DFT results

crystal  system  functional  remark  bond dissociation energy at 0 K [eV]
vapor-phase elimination of atomic H from CHCl₃ to give CCl₃  -  ωB97M-V//ωB97X-D3(BJ)  not checked against measurements  3.94
gas-phase dissociation CH2(SiMe3)2 → CH2SiMe3 + SiMe3  parent molecule: bis(trimethylsilyl)methane  CCSD(T)//ωB97X-D3(BJ)  not checked against measurements  3.96